Computed values

Formula	Space group	System	Functional	Shortest Au–As separation, defect charge -1 [angstrom]	Displacement of Au from the lattice site in charge state -1 [angstrom]	Shortest Au–As separation, defect charge -2 [angstrom]	Displacement of Au from the lattice site in charge state -2 [angstrom]
Ga7AlAs8	F-43m	Au on Al's site, an ordered alloy	r2SCAN meta-GGA	2.48	0.05	2.47	0.04